Computed values

Crystal & Space group & Method & ΔHf [eV atom⁻¹] \\
\hline
Zn15Ti16SnO48 & R3 & r²SCANh & -2.64 \\
antifluorite rubidium telluride & - & r²SCAN & -1.21 \\
CdZn7Te8O32 & C2 & r²SCANh & -1.24 \\
Hf6C & P-31m & DFT-LDA & -0.24 \\
Cu2SiSe3 & Cc & HSEsol & -0.43 \\
Li2BaAu3 & P6/mmm & r²SCAN+rVV10 & -0.55 \\
HfZr2C3 & P-3m1 & r²SCAN+rVV10 & -1.06 \\
KNaCl2 & R-3m & r²SCAN & -2.15 \\